Simulation summary

Q: What does HSE06 on r2SCAN geometries give for InAlP2:S (space group P-4m2) with S substituting 6.25% of P, [S_P] = 1.4×10²¹ cm⁻³ (chemically ordered alloy, periodic neutral impurities, r2SCAN lattice of the undoped host, spin-orbit coupling neglected) (remark: not checked against measurements)?
A: The ΔE_VBM (doped minus undoped, host cores aligned) is -0.109 eV, the spectral weight retained by the valence band edge is 95 %, the S share of the VB edge is 1.9 %, the shift of the conduction band minimum on doping, referenced to the host atomic cores is -0.119 eV, the conduction-band-edge spectral weight after doping is 87 % and the S character of the CBM is 4.7 %.

Task: estimate the r2SCAN on HSE06 geometries result for interstitial Ir in α-quartz SiO2 [P3221] (charge +2, spin 1/2, about C1 symmetry, nucleus: O with 2 Si at 1.62 to 1.64 Å, 2.78 Å from the atom with the most spin).
Answer: nuclear quadrupole coupling constant of ¹⁷O -5.11 MHz and ∫(ρ↑ − ρ↓) dV over the atom's Voronoi cell 0.034 electrons

Q: What does rev-vdW-DF2 give for the reaction HCOOH* → COOH* + H* on Ir(111) precovered with 1.9 acac per nm² (1.61 nm² cell, acac: acetylacetonate) (remark: this method missed its lab check on clean surfaces' barriers; the clean surface's cell may differ in width)?
A: The transition-state energy relative to that on the clean surface, both referenced to the gas phase is -0.20 eV.

Q: What does r2SCAN+rVV10 give for the reaction HF(g) → HF(surface, split or whole) on 4H-SiC(000-1), with one H on each top C atom, after adsorbing 3.1 HF per nm² (0.98 nm² cell) (remark: this method missed its lab check on metals; a rebuilt layer, which a real surface needn't reach; on the hexagonally stacked one of this polytype's two terraces)?
A: The average reaction energy from zero to this coverage is -1.34 eV and the mean ΔE_rxn from 2.0 nm⁻² up to this coverage is -2.17 eV.